| crystal | case | theory | density of states within about 0.2 eV of the Fermi level [states/eV per atom] | mean Fermi velocity [10⁵ m/s] | Drude plasma energy (mean over directions) [eV] | Drude plasma energy (in the basal plane) [eV] | Drude plasma energy (along c) [eV] | resistivity times mean free path, ρλ (mean over directions) [10⁻¹⁶ Ω m²] |
|---|---|---|---|---|---|---|---|---|
| white tin (Sn) | under biaxial strain of +2% in the (001) plane | r2SCAN | 0.461 | 13.14 | 9.002 | 9.306 | 8.363 | 8.708 |